First-principles data

Task: estimate the DFT-r2SCAN result for an O atom (bonded to 3 In and 1 Zn; 3.12 Å from the defect) at an O vacancy holding two H (charge 0; as two H on metals; the missing O was bonded to 2 In, 1 Ga and 1 Zn; nearest metals Ga at 2.2 Å, Zn at 2.2 Å, In at 2.2 Å, In at 2.3 Å and In at 3.6 Å) in amorphous multicomponent oxide with In, Ga and Zn cations in a mole ratio of 10:1:1 (remark: such values missed their lab check; a learned potential made the glass).
Answer: ¹⁷O C_Q -1.23 MHz and EFG asymmetry parameter η 0.80

Task: estimate the LAK on r2SCAN geometries result for an O atom (bonded to 2 In and 1 Ga at 1.85 to 2.19 Å) in amorphous In-Ga-Zn oxide (In:Ga:Zn = 2:2:1) (defect-free, quenched sample 1) (remark: such values missed their lab check; a learned potential made the glass).
Answer: ¹⁷O C_Q 3.20 MHz